DFT results

| formula | space group | functional | remark | result |
|---|---|---|---|---|
| Ni6AlGe | P4/mmm | r²SCAN | - | largest site-resolved magnetic moment 0.33 μ_B; μ_0M_s 0.17 T; magnitude of the spin polarisation P at the Fermi energy 73 %; lowest energy among non-FM spin configurations, referenced to FM 12 meV per magnetic atom |
| Ge1 Ni1 Pt2 | P4/mmm | r²SCAN | - | largest site-resolved magnetic moment 0.58 μ_B; μ_0M_s 0.00 T; magnitude of the spin polarisation P at the Fermi energy 0.00 %; lowest energy among non-FM spin configurations, referenced to FM -24 meV per magnetic atom |
| Hf3 Mn1 Pt12 | P4/mmm | r²SCAN | the magnetic order is undecided | largest site-resolved magnetic moment 4.23 μ_B; μ_0M_s 0.22 T; magnitude of the spin polarisation P at the Fermi energy 11 %; lowest energy among non-FM spin configurations, referenced to FM 0.0 meV per magnetic atom |
| VTe2 (vanadium(IV) telluride) | P-3m1 | r2SCAN+rVV10 | - | largest site-resolved magnetic moment 1.57 μ_B; μ_0M_s 0.00 T; magnitude of the spin polarisation P at the Fermi energy 0.00 %; lowest energy among non-FM spin configurations, referenced to FM -6 meV per magnetic atom |
| Ni5 O6 | C2/m | r2SCAN+U | the magnetic order is undecided | largest site-resolved magnetic moment 1.66 μ_B; μ_0M_s 0.22 T; lowest energy among non-FM spin configurations, referenced to FM -46 meV per magnetic atom |
| Mn3(AsO4)2 (manganese orthoarsenate) | I-4 | r2SCAN+U | - | largest site-resolved magnetic moment 4.31 μ_B; μ_0M_s 0.12 T; lowest energy among non-FM spin configurations, referenced to FM -15 meV per magnetic atom |
| Fe2Si (diiron silicide) | P-3m1 | r2SCAN+rVV10 | - | largest site-resolved magnetic moment 2.82 μ_B; μ_0M_s 0.00 T; magnitude of the spin polarisation P at the Fermi energy 0.00 %; lowest energy among non-FM spin configurations, referenced to FM -28 meV per magnetic atom |
| Mn7 Pd9 | I4/mmm | r²SCAN | - | largest site-resolved magnetic moment 4.17 μ_B; μ_0M_s 0.22 T; magnitude of the spin polarisation P at the Fermi energy 28 %; lowest energy among non-FM spin configurations, referenced to FM -149 meV per magnetic atom |